| Crystal | Symmetry | Method | Mass density [g/cm^3] | Decomposition energy (negative if stable) [meV per atom] | E_coh [eV atom⁻¹] | Total DOS at the Fermi energy [per eV per atom] |
|---|---|---|---|---|---|---|
| Mg4ZnIn3 | P4/mmm | r2SCAN+rVV10 | 4.98 | 30 | 2.22 | 0.34 |